PET-OMAD-S (machine-learned potential) run on triclinic As2 S1 Se3 Sn6 (space group P1̄), neutral missing As atom, 36-atom cell, chemical potentials of the pure elements finished: E_f = 0.75 eV
vdW-DF2 run on tetragonal Cu1 Li1 O4 Sr2 (space group P4/mmm), neutral Cu-on-Li antisite defect, 32-atom cell, chemical potentials of the pure elements finished: E_f = 1.97 eV
vdW-DF2 run on monoclinic Cu1 Se2 Y1 (space group P2₁/c), neutral Li in an interstitial position, 32-atom cell, chemical potentials of the pure elements (remark: doubtful: it includes the strain energy of another functional's geometry) finished: E_f = 0.60 eV
r2SCAN run on tetragonal Ca1 Ge2 Mg1 Ni1 (space group I4̄m2), neutral Mg-on-Ni antisite defect, 25-atom cell, chemical potentials of the pure elements finished: E_f = -0.13 eV
r2SCAN run on orthorhombic Al12 Rh1 Ru1 (space group Amm2), neutral Rh-on-Al antisite defect (next to 10 Al and 1 Ru), 28-atom cell, chemical potentials of the pure elements finished: E_f = -2.23 eV
PBEsol run on AuAlS2 (space group R-3m), neutral Au vacancy, 64-atom cell, from the pure elements finished: E_f = 0.96 eV
PET-OMat-S (machine-learned potential) run on tetragonal Co1 Fe2 Ni3 Pt2 (space group P4mm), neutral missing Fe atom (next to 8 Ni and 4 Pt), 32-atom cell, chemical potentials of the pure elements finished: E_f = 1.64 eV
r2SCAN run on monoclinic aluminium vanadate (space group P2/c), neutral Li in an interstitial position, 24-atom cell, chemical potentials of the pure elements finished: E_f = -1.85 eV